Computed values

We ran r²SCAN+rVV10 on a gain peak (mostly the O-H stretch of OH bonded to Hf and Si) in the infrared difference spectrum (after less before, reacting groups only, field normal to the surface, 20 cm-1 line width) of the step Hf-O-H* + ZnEt2 → Hf-O-ZnEt* + C2H6 (earlier: HfCl4 binds at O-H and loses Cl as HCl, then H2O replaces the grafted group's Cl with OH, releasing HCl (three times)) on hydroxylated α-cristobalite SiO2(101) (single silanols, 4.9 OH/nm²) (A_cell = 1.6 nm²) (remark: such values missed their lab check in r2SCAN+rVV10; the product may have lower forms) and found that its harmonic frequency is 3665 cm-1.
We ran HSE06 on r²SCAN geometries on an O atom (bonded to 2 Ga and 1 Zn; 3.12 Å from the defect) at an O vacancy (charge 0; the missing O was bonded to 1 Ga and 2 Zn; nearest metals Ga at 1.5 Å, Zn at 1.6 Å, Zn at 2.5 Å, Ga at 3.2 Å and Ga at 3.5 Å) in amorphous ternary oxide containing gallium and zinc in a mole ratio of 5 to 1 (remark: such values missed their lab check; a learned potential made the glass) and found that its ¹⁷O quadrupolar coupling constant C_Q is 4.42 MHz.
We ran r2SCAN on an O atom (bonded to 2 In and 2 Zn at 1.98 to 2.26 Å) in amorphous ternary oxide containing indium and zinc in a mole ratio of 2 to 1 (pristine structure from quench run 6) (remark: such values missed their lab check; a learned potential made the glass) and found that its ¹⁷O quadrupolar coupling constant C_Q is -3.49 MHz and its electric-field-gradient (EFG) asymmetry η is 0.39.
We ran PBEsol on HSE06 geometries on an oxygen–fluorine defect pair (O_i–F_i) in zincblende SiGe (an ordered alloy, charge 0, spin 1/2, about Cs symmetry, nucleus: Ge with 4 Si at 2.40 Å, 3.83 Å from the atom with the most spin) (remark: this charge is never the stable one; sensitive to the k-mesh; the isotropic part lacks core polarization) and found that its isotropic ⁷³Ge hyperfine constant is -9.90 MHz and its ⁷³Ge axial hyperfine parameter b (defined by A∥ = a + 2b) is -2.14 MHz.
When an In atom (with a share of the trapped electrons; neighbours O at 2.15, 2.25, 2.27, 2.42 and 2.46 Å; nearest metal Ga at 2.98 Å; 1.86 Å from the defect) at an O vacancy (charge 0; the missing O was bonded to 2 In and 1 Ga; nearest metals In at 1.7 Å, In at 1.9 Å, Ga at 2.6 Å, Ga at 3.1 Å and Ga at 3.4 Å) in amorphous oxide with a metal composition of In:Ga:Zn = 3:2:1 is calculated with r2SCAN (remark: not checked against measurements; a learned potential made the glass; with the core hole its sign may differ), the ΔEB(In 1s, initial state) with respect to the pristine-film In average is 0.30 eV and the initial-state ΔBE(In 1s) vs. the same atom without the defect is 0.21 eV.
We ran PBE0-D3(BJ)//ωB97X-D3(BJ) on the homogeneous gas-phase ligand exchange Hf(N(CH3)2)4 + SiH2Cl2 → Hf(N(CH3)2)3Cl + SiH2ClN(CH3)2 (remark: not checked against measurements) and found that its H(products) − H(reactants) at 298 K is -95.3 kJ mol⁻¹.
When a Zn atom (bonded to 4 O at 1.95 to 2.12 Å) in amorphous ternary oxide containing gallium and zinc in a mole ratio of 1 to 2 (pristine structure from quench run 4) is calculated with r2SCAN (remark: such values missed their lab check; a learned potential made the glass), the ⁶⁷Zn NQCC (C_Q) is 30.4 MHz and the electric-field-gradient (EFG) asymmetry η is 0.55.
When H_i defect in amorphous In-Ge oxide, cation ratio In:Ge = 5:1 (+1 charge, hydroxyl H on an O linked to In at 2.17, 2.29, 2.30 Å, next O at 1.53 Å from H) is calculated with r2SCAN (remark: a learned potential made the glass; this method's wavenumbers just missed their lab check), the calculated harmonic O-H stretch frequency is 2810 cm-1, the length of the O–H bond is 1.011 Å and the Bader charge on H is 0.62 e.
When the etch step *Zn + *SH + HBr(g) → *Zn-Br + H2S(g) (HBr turning SH into H2S; once the site has reacted with 1 HBr) on zb-ZnS(110), bare (A = 1.22 nm² per surface cell) is calculated with r²SCAN+rVV10 (remark: the saddle may be that of another motion), the zinc-bromine distance in the transition-state geometry, for the bond that forms is 4.04 Å, the sulfur-hydrogen distance in the transition-state geometry, for the bond that forms is 1.35 Å, the interatomic Br-H distance in the activated complex (bond cleaved by the reaction) is 2.68 Å, the S–Zn separation at the saddle point (shortest of 3 bonds broken in the reaction) is 2.35 Å, the S–Zn separation at the saddle point (longest of 3 bonds broken in the reaction) is 4.07 Å and the lower bound on the barrier's imaginary frequency along the reaction coordinate at the transition state is 30 cm-1.
When a Zn atom (bonded to 5 O at 1.98 to 2.23 Å) in amorphous In-Zn oxide (In:Zn = 1:5) (defect-free, quenched sample 5) is calculated with HSE06 on r²SCAN geometries (remark: such values missed their lab check; a learned potential made the glass), the ⁶⁷Zn NQCC (C_Q) is 13.7 MHz.
When the Cl atom at the [1-100]-axis symmetric tilt grain boundary on the (11-23) plane of hcp Ru (on the most open Ru site of the GB, 1 solute/0.83 nm²) is calculated with r2SCAN (remark: this method missed its lab check), the energy change on moving the solute from a substitutional site in bulk Ru to the segregation site is -1.74 eV.
When the reaction CoCp(CO)2* → Co(cyclo[CCHCHCHCH])(CO)2* + H* on Co/Si-terminated CoSi(100) precovered with 6.4 Cl per nm² (lateral cell area: 1.56 nm²) is calculated with harmonic transition-state theory on r²SCAN+rVV10//rev-vdW-DF2 (remark: the same calculation in rev-vdW-DF2 missed its lab check on clean surfaces' barriers; the surface itself rearranges; the energy of spin polarization is rev-vdW-DF2's; the layer rearranges into a higher form than its reference, and a lower one may exist; the slab's lower magnetic state isn't used; may be too fast, as any rise to the separated fragments isn't counted), the lg(k_fwd/s⁻¹) at 200 °C is 6.0, the lg(k_fwd/s⁻¹) at 300 °C is 7.2 and the lg(k_fwd/s⁻¹) at 400 °C is 8.0.